Calculated properties

tetragonal N3Nb4 in #139, Si_Nb, energetically preferred site among the inequivalent ones / RPBE on r2SCAN geometries (remark: not checked against measurements) / defect formation energy of dissolved Si, chemical potentials fixed by bulk Si and bulk Nb: 2.90 eV
Hf0.5Zr0.5O2:Eu (Pca2₁, 12.5% cation-site substitution, 3.12% of O sites vacant for charge balance), zero stress, one Hf14Zr14Eu4O62 special quasirandom structure (SQS) / LDA / ε_r^S (static, mean): 24.7 / static dielectric constant along the long a axis at fixed strain: 21.2 / κ along b (static, fixed strain): 25.1 / static dielectric constant along the polar c axis at fixed strain: 27.8